DFT results

With DD-PBE0 on HSE06 geometries, we obtain for a lithium interstitial paired with manganese on the gallium site in wurtzite GaN (charge +1, spin 2, about C1 symmetry, nucleus: Ga with 4 N at 1.89 to 2.01 Å and 1 Li at 2.33 Å, 3.4 Å from the atom with the most spin) a quadrupole coupling eQVzz/h of ⁶⁹Ga of -23.9 MHz and a net spin on the atom (in its Voronoi cell) of 0.009 electrons.